Simulation summary

- Sn4TiSSe9 (space group P3m1): rVV10 lowest optical phonon at the zone centre (negative if imaginary) -66.22 cm⁻¹
- In5PAs4 (space group Imm2): LAK electron effective mass 0.05 electron masses
- Mg7S3Te4 (space group R3m): DFT (PBEsol) volume 28.4 Å³ per atom
- Ba4Au2BiP (space group Pmmm): DFT (PBEsol) formation energy -0.87 eV per atom
- ordered Na0.8Li0.2I (space group R-3m), +2% (11-20) biaxial strain: DFT (r2SCAN) calculated band gap 4.38 eV
- americium(III) chloride (AmCl3) (space group P6_3/m): hybrid DFT (HSE06) magnetic moment 1.50 μB per atom
- Cu2Co2TeO6 (space group C2/m): vdW-DF-cx+U magnetic moment 0.55 μB per atom
- La4AsS7 (space group P-4m2): DFT (PBEsol) lowest optical phonon at the zone centre (negative if imaginary) 50.24 cm⁻¹
- Lu5HfN6 (space group C2/m), same cell size and shape as Sc5HfN6: DFT (r2SCAN) density of states within about 0.4 eV of the Fermi level 0.100 states/eV per atom
- LaV2O6 (space group C2/m), -1.5% (010) biaxial strain: vdW-DF2 magnetic moment 0.11 μB per atom
- CaMgMo2N6 (space group P1), -1% biaxial strain in the (010) plane: DFT (r2SCAN) volume 13.8 Å³ per atom
- VPtSe4 (space group C2/m), same cell size and shape as MnPtSe4: hybrid DFT (HSE06) largest spin moment on one atom 1.812 μB
- Ti2Ta2CoAl7 (space group Imm2), -0.5% biaxial strain in the (001) plane: SOGGA density of states within about 0.4 eV of the Fermi level 0.587 states/eV per atom, spin polarisation near the Fermi level -2.23 %, largest spin moment on one atom 0.489 μB
- C10H24N2NiO6 (space group C2), at a pressure of 3 GPa: HISS calculated band gap 6.56 eV
- ordered CuZn0.5Cd0.5GaS3 (space group P1), +1.2% (001) biaxial strain: hybrid DFT (HSE06) calculated smallest direct gap 1.597 eV, hole mass (harmonic mean over directions) 0.522 m_e, energy relative to the unstrained cell 2.646 meV/atom, mean in-plane stress, positive in tension 1.718 GPa
- Ba2CoOsO6 (space group Fm-3m): BEEF-vdW (remark: not the ground state) formation energy -1.85 eV per atom